1. Mo (Im-3m), randomly placed Pd atoms on Mo sites, 12.0 per 100 lattice sites, atoms at rest, averaged over directions: LDA + Kubo-Greenwood on PBEsol geometries residual resistivity ρ0 55.7 μΩ·cm, residual resistivity per unit defect concentration 4.6 μΩ cm per % of sites
2. CH₂CCH₂* → CH₂CCH* + H* on Pt(111): r²SCAN+rVV10//rev-vdW-DF2 (remark: the same calculation in rev-vdW-DF2 missed its lab check) intrinsic activation energy of the surface step, from the adsorbed reactant 0.74 eV, saddle-point energy with respect to the gaseous reactant -2.12 eV
3. the reactant complex of the gas-phase ligand exchange GaH(CH3)2 + BH3 → GaH2(CH3) + BH2CH3, singlet: ωB97X-D3(BJ) Ga–C separation for the bond that undergoes scission in the reaction 1.95 Å, Mayer bond order of the reaction's scissile Ga–C bond 1.09, B–H separation for the bond that undergoes scission in the reaction 1.28 Å, Mayer bond order of the reaction's scissile B–H bond 0.54, r(Ga–H) for the bond made in the reaction 1.80 Å, MBO(Ga–H) for the bond formed during the reaction 0.40
4. amorphous InGaZnO₄ with a low mass density of 5.53 g cm⁻³, O atom (bonded to 3 In and 1 Zn; 3.80 Å from the defect) at an O vacancy with one H 2.5 Å away (charge -1; as H on metal; the missing O was bonded to 4 In; the metals nearest to the vacant site are In at 1.9 Å, In at 2.0 Å, In at 2.5 Å, In at 2.7 Å and Ga at 3.6 Å): DFT-r2SCAN (remark: not checked against measurements; a learned potential made the glass; metals trap two of the electrons, and in HSE06 such forms are almost never as stable as charge +1; includes a lasting rearrangement of the glass; without the cell's charged background, about 0.2 eV higher per unit of positive charge; with the core hole its sign may differ) O 1s binding energy shift without final-state effects, relative to the O average in the defect-free film -0.37 eV, initial-state O 1s core-level binding energy shift relative to the same atom in the defect-free structure 0.00 eV
5. adsorbed Cl atom on the Si-terminated NbSi₂(101̄2) surface precovered with 7.8 CH₃O/nm², slab cell with a surface area of 1.53 nm²: r²SCAN+rVV10//rev-vdW-DF2 (remark: the same calculation in rev-vdW-DF2 missed its lab check on clean surfaces; the surface itself rearranges; the layer rearranges into a higher form than its reference, and a lower one may exist) binding energy to the surface (negative if bound) -2.94 eV, change in E_ads with respect to the pristine surface (positive = less strongly bound) 0.87 eV
6. Sn→Al substitution (Sn in place of Al) at the Σ3 (111)[11̄0] symmetric tilt GB in CsCl-structure IrAl, most open Al substitutional site, solute coverage 1/0.62 nm⁻²: DFT-r2SCAN (remark: not checked against measurements) bulk-to-segregation-site energy difference for the solute, substitutional in bulk IrAl as reference (negative = exothermic segregation) -2.63 eV
7. breaking of the silicon-silicon bond in SiH₂(SiH₃)-SiH₃ (a molecular model of silicon) by the OH⁻ ion in water, associative attack at 1 molar etchant, with 2 more water molecules included explicitly: r²SCAN-D4/SMD//B3LYP-D4 (remark: this method missed its lab check) Gibbs free energy barrier at 25 °C (largest rise from the reactants or any preceding minimum) 41.1 kJ/mol, common logarithm of the transition-state theory (TST) rate per bond per second in 1 molar etchant at 25 °C 5.6
8. amorphous In-Zn oxide (In:Zn = 2:1), In atom (bonded to 6 O at 2.09 to 2.43 Å), defect-free, quenched sample 3: r²SCAN with semicore states (remark: such values missed their lab check, which had only other elements; a learned potential made the glass) ¹¹⁵In NQCC (C_Q) 317 MHz
9. hydroxylated monoclinic ZrO2(001), with 7.5 bridging OH per nm², surface O atom (bonded to 2 Zr, and to Ta of the adsorbate; level with the adsorbate-free surface's top heavy atom; one of 2 alike) beside the adsorbed product of the step O-H* + Ta(NMe2)5 → O-Ta(NMe2)4* + HNMe2, coverage 0.93 per nm²: r²SCAN ΔSCF on r²SCAN+rVV10 geometries (remark: its lab check passed, but had no case like this; the product may have lower forms) O 1s core-level binding energy (CLBE, from the surface's pre-adsorption vacuum level, aligned to one measured peak) 534.72 eV, XPS chemical shift of O 1s from the substrate component -0.30 eV, initial-state contribution to the O 1s core-level shift relative to the substrate peak -0.24 eV, final-state relaxation term in BE(O 1s) − BE(substrate O 1s) -0.06 eV
10. isolated Mn adatom on Ta(100): r²SCAN+rVV10 (remark: this method missed its lab check on barriers; functionals disagree on its spin) Ea for hopping along the fast-diffusion direction 1.099 eV
11. Ta4N5 (I4/m), interstitial F, most stable site, F next to 6 N and 3 Ta: DFT-r2SCAN minimum F-N distance 2.16 Å, minimum F-Ta distance 2.19 Å, separation of the fluorine atom from the closest ideal F-neighboring nitrogen lattice site 1.64 Å
12. Ru(0001), with a quarter layer of O in hcp hollows (2×2), band of the Al-C stretch of CH3 bonded to Al (mixed with the rock of CH3 bonded to Al; one mode per cell) at the reacting site after the step AlMe3 → AlMe2* + Me*, 1.0 nm² per periodic cell: rev-vdW-DF2 (remark: not checked against measurements; the product may have lower forms) infrared intensity per cell for polarization perpendicular to the surface 26 km/mol
13. gallium(III) nitride (GaN), P interstitial, defect conc. 1E20/cm³, zero charge, 1 unpaired e⁻, directional avg.: HSE06 (partly with r²SCAN force constants) + T-matrix and Boltzmann transport (remark: the same calculation in r2SCAN missed its lab check; leaves out scattering by the defect's spin or reorientation; from a small supercell, whose images affect the defect strongly) lattice thermal conductivity κL at 200 K 148 W/(m·K), lattice thermal conductivity κL at 400 K 81.0 W/(m·K), lattice thermal conductivity κL at 600 K 58.8 W/(m·K)
14. reaction Al(CH3CH(CH2)CH3)2Cl* → Al(CH3CH(CH2)CH3)Cl* + CH3CH(CH2)CH3* on Al/Cu-terminated θ-CuAl2(101): r²SCAN+rVV10//rev-vdW-DF2 (remark: this method puts whole depositions too far uphill) reaction energy E_rxn, non-interacting separate adsorbates -0.06 eV
15. Cr located at the Σ5 (001) twist grain boundary of fcc Rh, 0.72 nm² per solute atom: DFT-PBEsol (remark: only its sign in r2SCAN was checked against measurements) Rice-Wang ΔW_sep per solute, most favorable free-surface site on either side of the fracture (< 0 embrittling) -0.14 eV
16. amorphous indium zinc oxide with an atomic In:Zn ratio of 1:3, O atom (bonded to 2 In and 2 Zn; 3.82 Å from the defect) at an O vacancy holding one H (charge -1; as H on metal; the missing O was bonded to 1 In and 3 Zn; nearest metals Zn at 1.5 Å, Zn at 1.9 Å, In at 2.2 Å, Zn at 2.7 Å and Zn at 2.9 Å): DFT-r2SCAN (remark: such values missed their lab check; a learned potential made the glass; it may ionize in a larger cell; metals trap two of the electrons, and in HSE06 such forms are almost never as stable as charge +1) electric quadrupole coupling constant C_Q of the O-17 nucleus 1.48 MHz, asymmetry parameter η of the electric field gradient tensor 0.11
17. clean W(100) surface after uptake of 1.3 F atoms/nm², 0.80 nm² slab cell: r²SCAN+rVV10 (remark: r2SCAN+rVV10's magnetism here may be an artefact) back bonds broken per computational cell 0
18. BPSG with an atomic ratio B:P:Si = 3:2:14 (modeled as Si₂₈B₆P₄O₇₅), reaction Si-O + HCl → Si-Cl + H-O of one molecule with one Si-O bond, attack at the Si of one SiO4 unit, 1.61 Å bond taken as typical, leaving O shared by 2 Si with a bridging angle of 147°: r²SCAN+rVV10 (remark: the glass is a bond-switching model; the highest of 2 saddles; rough, as the saddle's unstable mode wasn't resolved) zero-point energy (ZPE) contribution to the transition state energy, referenced to the isolated molecule and the empty glass 0.13 eV
19. an extra Ir atom in borosilicate glass with four B to 15 Si, charge -1, Fermi level at mid-gap, mean over cells' lowest sites: DD-PBE0 on r²SCAN geometries (remark: not checked against measurements; the glass is a bond-switching model) insertion energy relative to an isolated Ir atom 1.03 eV
20. gas-phase silylation Rh(acac)(cod) + SiH₂Cl₂ → Rh(SiHCl₂)(cod) + Hacac, Hacac: acetylacetone (enol), acac: acetylacetonate, cod: 1,5-cyclooctadiene: ωB97X-D3(BJ) relative entropy ΔS of the singlet TS in step 1 of 2 at 298 K and 1 bar (separated reactants as zero) -186.4 J/(mol K), zero-point part of the activation enthalpy with respect to the separated reactants in step 1 of the 2-step singlet mechanism 4.5 kJ/mol
21. Zr at the coincidence interface of Ir(111) with Si-terminated 3C-SiC(111), one solute atom per 0.77 nm², matched at 4:3 surface cells, rotated by 30°, SiC strained by 1.9% and 1.9%: DFT-PBEsol (remark: the same calculation in r2SCAN missed its lab check; an idealized interface, with no sites tried inside the SiC; the conductor would break within itself first; includes a transfer of charge that parted faces wouldn't have) solute-induced change in the work of separation per solute atom in the Rice-Wang model, solute on the SiC side after fracture (negative = embrittling) 2.69 eV
22. amorphous In-Ga-Zn oxide (In:Ga:Zn = 4:1:1), O atom (bonded to 1 In, 1 Ga and 1 Zn at 1.83 to 2.13 Å), defect-free, quenched sample 6: LAK on r²SCAN geometries (remark: such values missed their lab check; a learned potential made the glass) electric quadrupole coupling constant C_Q of the O-17 nucleus -3.70 MHz
23. single Fe atom inserted into an amorphous SiCN:H network with 39 at.% H, +2 charge state, Fermi level at the middle of the gap, averaged over supercells using the most stable site in each: PBEsol on r²SCAN geometries (remark: not checked against measurements; the glass is a bond-switching model; the glass settled further in some cells) solution energy referenced to bulk Fe 4.35 eV, insertion energy relative to an isolated Fe atom -1.30 eV
24. amorphous InGaZnO_x (In/Ga/Zn molar ratio 3/1/2), hydroxyl's O at interstitial H (charge +1): r²SCAN with a full core hole (remark: such values missed their lab check; a learned potential made the glass; some sites aren't minima in HSE06; some sites include a lasting rearrangement of the glass) ⟨E_onset⟩ of the O K edge (mean of 29 sites, σ_abs = 0.25 Mb, broadening 1 eV, aligned to exp. ZnO peak) 533.44 eV, O K-edge XANES onset energy (minimum across 29 sites, 0.25 Mb cross-section criterion, 1 eV broadening, energy scale aligned with the measured ZnO peak) 532.72 eV, photon energy at which the O K-edge absorption cross-section rises to 0.25 Mb (highest of 29 sites, 1 eV broadening, calibrated on the experimental ZnO peak) 534.25 eV, 1σ spread in the O K-edge onset energy across 29 sites 0.37 eV, site-averaged O K-edge XANES onset energy (3 sites with 2 In nearest neighbors, 0.25 Mb cross-section criterion, 1 eV broadening, energy scale aligned with the measured ZnO peak) 533.30 eV, onset energy of oxygen K-shell absorption (0.25 Mb crossing, 1 eV spectral broadening, calibrated with the measured ZnO peak, average of the 9 atoms with bonds to 2 In and 1 Zn) 533.41 eV